Q: What does DFT (PBEsol) give for Sc$_4$SnGeN (Cmcm, #63)?
A: The average volume per atom is 18.9 Å3/atom.

Q: What does PET-OMAD-S (machine-learned potential) give for Ir5Pt (P4/mmm)?
A: The average volume per atom is 14.2 Å3/atom.

Task: estimate the MACE-MPA-0 (machine-learned potential) result for Ta$_4$Ag$_7$PdCu$_4$ (I4mm, #107).
Answer: average volume per atom 16.1 Å3/atom

Q: What does DFT (PBEsol) give for Al$_2$B$_6$P$_2$Sb$_5$As (Cm, #8)?
A: The average volume per atom is 18.0 Å3/atom.

Q: What does PET-OMAD-S (machine-learned potential) give for Zn$_2$SeTe (I$\bar{4}$2m, #121)?
A: The average volume per atom is 25.1 Å3/atom.

Task: estimate the SevenNet-l3i5 (machine-learned potential) result for Rh$_3$Sn$_4$ (R$\bar{3}$m, #166).
Answer: average volume per atom 20.6 Å3/atom

Q: What does r2SCAN meta-GGA give for Sr3CaSe4 (Pm-3m)?
A: The average volume per atom is 29.8 Å3/atom.

Q: What does DFT (PBEsol) give for Sn2Pb2HgSe5 (Cm) (remark: doubtful: the cells may differ in a second way, such as a distortion that only some of them made, so their differences needn't come from the stated change)?
A: The average volume per atom is 26.6 Å3/atom.